First-principles data

According to ωB97X-D3(BJ), the reactant complex of the gas-phase ligand exchange Ir(acac)(CO)2 + BH3 → IrH(CO)2 + BH2OC(CH3)(CHC(CH3)(O)) (singlet; acac: acetylacetonate) has a length of the Ir–O bond that is cleaved in the reaction of 2.03 angstrom, a MBO(Ir–O) for the bond broken during the reaction of 1.00, a length of the B–H bond that is cleaved in the reaction of 1.21 angstrom, a MBO(B–H) for the bond broken during the reaction of 0.96, an iridium–hydrogen distance for the bond that the reaction forms of 2.76 angstrom and a Mayer bond order of the Ir–H bond formed in the reaction of 0.00.
At the DFT-r2SCAN level, cubic LiAg2Al [Fm-3m] (remark: not checked against measurements) shows an Al-p fraction of the projected DOS at the Fermi energy of 56 %.
According to transition-state theory on HSE06-D3(BJ)//r2SCAN+rVV10, the reaction Si-H* + TaCl5 → Si-TaCl4* + HCl (ligand exchange on a hydrogen-ended surface) on Si(100)-(2×1), with one H on each dimer atom (1.18 nm² cell) (remark: not checked against measurements) has a log10(r/s⁻¹) per free site from the gas at 1 Torr and 200 °C of -2.1, a log10(r/s⁻¹) per free site from the gas at 1 Torr and 300 °C of -1.6, a log10(r/s⁻¹) per free site from the gas at 1 Torr and 400 °C of -1.1, a common logarithm of the rate coefficient in s⁻¹ for reaction from the adsorbed state at T = 100 °C of -3.5, a common logarithm of the rate coefficient in s⁻¹ for reaction from the adsorbed state at T = 200 °C of 0.0 and a common logarithm of the rate coefficient in s⁻¹ for reaction from the adsorbed state at T = 300 °C of 2.3.
According to detailed balance with unit sticking on rev-vdW-DF2, CH3CH(CH3)OH adsorbed on Rh(111) (remark: this method missed its lab check on binding energies) has a log10(kd/s⁻¹) for desorption at 200 °C of 8.3, a log10(kd/s⁻¹) for desorption at 300 °C of 9.7 and a log10(kd/s⁻¹) for desorption at 400 °C of 10.6.
At the LAK on r2SCAN geometries level, an H atom (neighbours Ga at 1.58 Å (which has 3 O); nearest O at 2.54 and 2.59 Å) at an O vacancy holding two H (charge +1; as one H on metal and a hydroxyl; the missing O was bonded to 3 Ga; nearest metals Ga at 2.0 Å, Ga at 2.2 Å, Ga at 2.6 Å, Ga at 2.7 Å and Ga at 2.9 Å) in Ga2O3 in the amorphous state (remark: a learned potential made the glass; this form is never the stable one in HSE06) shows a l = 0 component of the spin population in the atom's PAW augmentation sphere of 0.005 electrons.
According to scalar-relativistic LDA, the isolated neutral H–Zr diatomic system (lowest state found, impact parameter b = 0, vs. Ecm) (remark: not checked against measurements) has a distance of closest approach r0 at E = 1 eV of 1.211 angstrom, a distance of closest approach r0 at E = 3 eV of 1.127 angstrom, a distance of closest approach r0 at E = 10 eV of 0.954 angstrom, a distance of closest approach r0 at E = 30 eV of 0.746 angstrom, a distance of closest approach r0 at E = 100 eV of 0.518 angstrom and a distance of closest approach r0 at E = 300 eV of 0.3298 angstrom.
At the r2SCAN + transition-state theory with a kT/h prefactor level, near-interface Si dangling bond (back bonds: 2 Si, 1 O) in SiO2 on Si(001) (1.2 Å into the Si from interface 1, total charge 0, reaction: Si• + H2S → Si-SH + H) (remark: one path at one site in one model; the bonds that change differ from those named; the released atom ends up bonded, not free; not checked against measurements) shows a log10 of the ZPE-corrected reverse rate constant in s⁻¹ at 125 °C of 1.2 and a log10 of the ZPE-corrected reverse rate constant in s⁻¹ at 400 °C of 6.2.
At the HSE06-D3(BJ)//r2SCAN+rVV10 level, the etch step *Ga + *OH + HCl(g) + H2O(g) → *Ga-Cl + H2O(g) + H2O(g) (HCl turning OH into H2O, with H2O as the proton's relay) on GaN(10-10) with all top-layer Ga and N atoms singly terminated by OH and H, respectively (0.99 nm² supercell) shows an E_LUMO of the reacted slab (E_vac = 0, any gas product removed) of -3.57 eV.
At the transition-state theory on ωB97M-V//r2SCAN+rVV10 level, HfCl4 adsorbed on a full inhibitor layer of 1,2-ethanedithiol (bound by ethanedithiol + NH2* → C2H5S2* + NH3; 3.4 per nm²), less one molecule per cell, on amorphous Si3N4 with 4.3 NH2 and 4.3 NH per nm² (1.16 nm² cell) (remark: not checked against measurements; one patch of a glass that a learned potential made; the reference layer relaxed to a lower form; the slab has a lower form; with estimated vibrations) shows an Arrhenius E_des for intact molecular desorption at 250 °C of 1.41 eV, a common logarithm of k_des in s⁻¹ for the molecularly adsorbed species leaving intact at 150 °C of 0.6, a common logarithm of k_des in s⁻¹ for the molecularly adsorbed species leaving intact at 250 °C of 3.8 and a common logarithm of k_des in s⁻¹ for the molecularly adsorbed species leaving intact at 350 °C of 6.0.
At the transition-state theory on rev-vdW-DF2//r2SCAN+rVV10 (no better than guessing on published processes) level, the initial uptake of tetrakis(tert-butoxo)hafnium with no inhibitor on bare C54-TiSi2(001) versus amorphous HfO2 with 6.7 OH per nm² (precursor at 10 Pa) (remark: this method missed its lab check on sticking probabilities; first steps on ideal surfaces, not a film's selectivity; one patch of a glass that a learned potential made; the slab has a lower form; this approach missed its lab check on selectivity; uptake on TiSi2(001) may be too high) shows an orders of magnitude in uptake-rate ratio, TiSi2(001) over HfO2, at 150 °C of 0.0, an orders of magnitude in uptake-rate ratio, TiSi2(001) over HfO2, at 250 °C of 0.0 and an orders of magnitude in uptake-rate ratio, TiSi2(001) over HfO2, at 350 °C of 0.3.
According to DFT-r2SCAN, a substrate-free layer, 2.93 nm thick, parallel to the (100) plane of cubic PtAl [P2_13] (24 atomic planes, Al/Pt-terminated top and bottom, each cut 0.92 Å above the next Al/Pt plane, 300 K, J ∥ higher-σ in-plane <100> axis, site-projected within atomic spheres) has a fraction of the ballistic conductance carried by layer 1 from the top (Al/Pt) of 6.7 %, a fraction of the ballistic conductance carried by layer 2 from the top (Al/Pt) of 6.8 %, a fraction of the ballistic conductance carried by layer 3 from the top (Al/Pt) of 3.6 %, a fraction of the ballistic conductance carried by layer 4 from the top (Al/Pt) of 4.3 %, a fraction of the ballistic conductance carried by layer 5 from the top (Al/Pt) of 3.1 % and a fraction of the ballistic conductance carried by layer 6 from the top (Al/Pt) of 3.2 %.
At the DD-RSH-CAM level, an As_Zr center in t-zirconium(IV) oxide (remark: this method missed its lab check) shows a highest stable charge state of 1 e and a minimum stable charge state of -1 e.
According to LAK on r2SCAN geometries, a Zn atom (bonded to 5 O; to 4 O without the defect; 1.73 Å from the defect) at an O vacancy (charge +2; the missing O was bonded to 4 Zn; nearest metals Zn at 1.7 Å, Zn at 2.1 Å, Zn at 2.9 Å, Zn at 2.9 Å and Zn at 3.0 Å) in amorphous In-Zn oxide (In:Zn = 1:5) (remark: such values missed their lab check; a learned potential made the glass) has a nuclear quadrupole coupling constant C_Q of ⁶⁷Zn of 9.3 MHz.
At the HSE06-D3(BJ)//r2SCAN+rVV10 level, a neutral Be atom on In's site in clean InP(001)-2×4 with mixed dimers (2.77 nm² cell) (remark: r2SCAN+rVV10 missed its lab check; includes a rearrangement of the surface) shows a segregation energy from the sixth atomic layer to the second atomic layer (a fourfold site next to one cation) (negative if favourable) of 0.28 eV.
At the r2SCAN on r2SCAN+rVV10 geometries level, paired Al_Zr and V_O at the 180° DW on (100) in o-ZrO2 (Pca2_1) (no sign change of the tetragonal order parameter at the wall, polar sheets in register, charge +1 defect at (x, y, z) = (0, 0, 0) and (0.25, -0.25, 0.25) of the nonpolar parent cell, 3-fold O site, one such defect every 51 Å² of wall) (remark: not checked against measurements; the defect partly reverses its neighbours; uncorrected for its images' field, which can attract the wall) shows an absolute difference in defect energy between the two domains of 0.195 eV.
At the r2SCAN+rVV10 level, H2 adsorbed on amorphous SiO2 with 4.1 Si-CH3 per nm² (coverage 0.69 per nm², intact) (remark: not checked against measurements; one small patch, and a learned potential made the glass) shows an electronic adsorption energy ΔE_ads, exothermic negative of -0.09 eV.
According to PBE0-D3(BJ), gaseous Ti(NMe2)4(NH3) has a dipole moment of 0.87 D, an orbital energy of the HOMO of -5.74 eV, a calculated HOMO-LUMO energy gap of 5.34 eV, a zero point energy of 952.1 kJ/mol, a S° at T = 298 K of 683 J/(mol K) and a calculated harmonic wavenumber of the strongest IR absorption band of 2963 cm^-1.
At the DFT (LDA) level, (La + Cl)-doped rutile TiO2 (8-f.u. cell, 1 Ti replaced with La, 1 O replaced with Cl) (most stable arrangement identified, unstressed, Imm2 (No. 44), ideal rutile frame with a ≤ b, mechanically clamped monodomain at 0 K) (remark: the same calculation in r2SCAN+rVV10 missed its lab check; a very soft mode makes the permittivity uncertain along one axis; the cell is polar, so this may be a frozen ferroelectric's response; undoped rutile TiO2 comes out much too soft) shows an average static dielectric constant of 48.2, an εs along a of 53.7, a static permittivity εb of 53.7 and a static εr along c of 37.3.
At the B2GP-PLYP-D3(BJ)//ωB97X-D3(BJ) level, the gas-phase dissociation Rh(hfac)(C2H4) → Rh(C2H4) + hfac (hfac: hexafluoroacetylacetonato) (remark: not checked against measurements) shows a bond cleavage energy at 0 K of 3.92 eV.
According to B2GP-PLYP-D3(BJ)//ωB97X-D3(BJ), the gas-phase EI fragmentation pathway WSF3 + e⁻ → WF3 + S⁺ + 2e⁻ (remark: not checked against measurements; a ground state's spin is unsure) has a thermodynamic threshold (T = 0 K) of 15.39 eV.
At the DFT-HSE06 level, an As_O center in wurtzite zinc monoxide [P6_3mc] (neutral charge state with 1 unpaired electron) shows a distance between As and its 4th closest Zn neighbour of 2.39 angstrom and a k_stretch(As–Zn) for the 4th nearest Zn of 4.9 eV/Å².
At the HSE06 on r2SCAN+rVV10 geometries level, C substituting for N at the 180° domain wall on (21-30) in wurtzite AlN (wall: IDB*, kink spacing: 2½ cells, step: motion of these kinks, biaxial strain normal to polar axis: -2%, defect charge: -1, wall area per defect: 81 Å²) (remark: not checked against measurements) shows a total barrier to moving the same area of domain wall with no defect present of 1.235 eV.
At the DFT-r2SCAN level, one F atom captured by the O monovacancy in tetragonal iridium(IV) oxide [P4_2/mnm] (F adjacent to 3 Ir and 1 O) shows a nearest F–Ir separation of 2.06 angstrom, a nearest F–O separation of 2.48 angstrom and a distance from F to the nearest ideal O lattice site (vacant) of 0.03 angstrom.
According to rev-vdW-DF2, the reaction Al(CH3)3* → Al(CH3)2* + CH3* on Al/Ni-terminated NiAl(110) precovered with 7.5 Cl per nm² (0.94 nm² cell) (remark: this method missed its lab check on clean surfaces' barriers; it binds differently on the clean surface) has a ΔΔE_TS (covered − clean, each vs. gas phase) of 0.83 eV.
At the DFT-HSE06 level, isolated F adatom on an unsupported 1T-SnSe2 monolayer (remark: the same atoms are lower as another defect; such sites, shapes and spins missed their lab check) shows a net magnetic moment from spin at q = +2 of 1 Bohr magnetons, a nearest-neighbour F–Sn distance in charge state +2 of 1.92 angstrom, a height of the F atom above the outermost atomic plane (q = +2) of 2.35 angstrom, a Bader partial charge on the F atom, cell charge +2 of -0.72 e, a net magnetic moment from spin at q = +1 of 0.0 Bohr magnetons and a nearest-neighbour F–Sn distance in charge state +1 of 1.94 angstrom.
At the DD-PBE0 level, N_O in amorphous Ga-Zn oxide (Ga:Zn = 1:1) (in place of an O atom that was bonded to Ga at 1.80 and 1.83 Å and Zn at 1.95 Å, Fermi level at the bottom of the conduction band, with 1/2 N2 and 1/2 O2 as references) (remark: a learned potential made the glass; not checked against measurements, and a related check on crystals missed; one site in one model) shows a formation energy in charge state +1 of 6.60 eV and a formation energy in charge state -1 of 3.34 eV.
At the r2SCAN with semicore states level, an In atom (bonded to 6 O at 2.16 to 2.28 Å) in amorphous In-Ga-Zn-O (In:Ga:Zn = 5:1:3) (defect-free quenched configuration #1) (remark: such values missed their lab check, which had only other elements; a learned potential made the glass) shows an indium-115 quadrupolar coupling C_Q of -165 MHz.
At the r2SCAN + harmonic transition-state theory on rescaled RPBE geometries and vibrations level, B migration by the interstitial mechanism in Co [P63/mmc] (ferromagnetic, in the fastest direction, within the (001) plane, under 1 bar each of B2H6 and H2, as if the solution stayed dilute and no compound formed) (remark: the same calculation in RPBE missed its lab check on diffusivities; this functional tends to overestimate metals' moments) shows a log₁₀ of the permeability Φ (atoms m⁻¹ s⁻¹) at 100 °C of 5.5.
According to optB88-vdW//rev-vdW-DF2, the reaction CH2NCH* → CH2NC* + H* on Si-terminated NiSi2(111) (remark: the same calculation in rev-vdW-DF2 missed its lab check; the surface itself rearranges) has a forward activation barrier from the adsorbed reactant of 1.29 eV.
At the DFT-PBEsol level, SrTiO3 (perovskite, 4 f.u. cell, 1 Mg in place of Ti, 2 La in place of Sr) (lowest-energy configuration found, zero stress, space group P1) (remark: not checked against measurements) shows a frequency of the lowest optical mode at Γ in the 20-atom cell without LO-TO splitting of 67 cm^-1 and a highest zone-centre optical phonon frequency in the 20-atom cell without LO-TO splitting of 774 cm^-1.
According to TASK on r2SCAN geometries, the coherent twin boundary with (111) as the twin plane in cubic indium monoarsenide [F-43m] (rotation-type twin, biaxially compressed by 2% in the fault plane, boundary-to-boundary separation 36 Å) (remark: not checked against measurements; a shift away from the gap comes only from the repetition) has a calculated band-gap shrinkage of -0.005 eV, a ΔE_VBM (E_VBM minus that of the perfect crystal) of 0.004 eV and a conduction band offset relative to the perfect crystal (positive upward) of 0.009 eV.
At the ωB97X-D3(BJ) level, gaseous Rh(chd) (name: (1,3-cyclohexadiene)rhodium) shows a zero point energy (ZPE) of 3.382 eV.